Simulation summary

Within DFT-PBE, V3Ir5 (space group Cmmm) is found to have a G-modulus of 159.5 GPa and a Young's modulus (Y) of 405 GPa.
HgFeS2 (space group I-42d, no. 122) was studied in DFT-r2SCAN, where its magnetization M equals 0.00 μB/atom.